Calculated properties

According to DFT-r2SCAN, Ti2O3S in C2 has a density of 3.37 g/cm³ and a cohesive energy of 6.32 eV/atom.

At the DFT (LDA) level, Th2Zn in I4/mcm shows a density of 11.71 g/cm³ and a states at Fermi level of 1.04 per eV per atom.

According to r²SCAN+rVV10, Ti5SiSb2 in I4/mcm has a density of 6.20 g/cm³, an energy above competing phases of -43 meV/atom, a cohesive energy of 5.10 eV/atom and a states at Fermi level of 0.79 per eV per atom.

At the r²SCAN+rVV10 level, ScSCl in Pmmn shows a density of 2.71 g/cm³ and a cohesive energy of 5.22 eV/atom.

According to DFT-r2SCAN, BaSiB2O6 in P1 has a density of 4.29 g/cm³, an energy above competing phases of 60 meV/atom and a cohesive energy of 6.53 eV/atom.

According to r²SCAN+rVV10, SrNiPdAs2 in I4/mmm has a density of 7.38 g/cm³, an energy above competing phases of -30 meV/atom, a cohesive energy of 4.31 eV/atom and a states at Fermi level of 0.45 per eV per atom.

At the DFT-r2SCAN level, TcCdB4 in Pbam shows a density of 6.99 g/cm³, an energy above competing phases of 367 meV/atom, a cohesive energy of 5.22 eV/atom and a states at Fermi level of 0.22 per eV per atom.

At the DFT-r2SCAN level, Pa7Fe in Cmcm shows a density of 14.95 g/cm³, an energy above competing phases of 32 meV/atom, a cohesive energy of 6.14 eV/atom and a states at Fermi level of 1.54 per eV per atom.

According to r²SCAN+rVV10, BaTeO3 in Pm-3m has a density of 6.58 g/cm³, an energy above competing phases of 196 meV/atom, a cohesive energy of 4.61 eV/atom and a states at Fermi level of 0.03 per eV per atom.

At the DFT-r2SCAN level, Cs3BiS4 in R3c shows a density of 3.99 g/cm³, an energy above competing phases of 91 meV/atom and a cohesive energy of 2.96 eV/atom.

At the DFT-r2SCAN level, HgTe2O5 in Pbcn shows a density of 6.36 g/cm³, an energy above competing phases of 50 meV/atom and a cohesive energy of 3.27 eV/atom.

At the DFT-r2SCAN level, YbGa3 in I4/mmm shows a density of 8.23 g/cm³, a cohesive energy of 2.99 eV/atom and a states at Fermi level of 0.664 per eV per atom.

At the DFT-r2SCAN level, YbMgGa4 in P-6m2 shows a density of 6.96 g/cm³, an energy above competing phases of -44 meV/atom, a cohesive energy of 2.97 eV/atom and a states at Fermi level of 0.22 per eV per atom.

According to DFT-r2SCAN, Ti5Sn3S in P6_3/mcm has a density of 6.49 g/cm³, an energy above competing phases of -32 meV/atom, a cohesive energy of 4.72 eV/atom and a states at Fermi level of 0.61 per eV per atom.

At the r²SCAN+rVV10 level, BaTlSn4 in P6/mmm shows a density of 7.49 g/cm³, an energy above competing phases of 31 meV/atom, a cohesive energy of 3.41 eV/atom and a states at Fermi level of 0.44 per eV per atom.

At the r²SCAN+rVV10 level, YOCl in R-3m shows a density of 4.05 g/cm³, an energy above competing phases of -107 meV/atom and a cohesive energy of 6.34 eV/atom.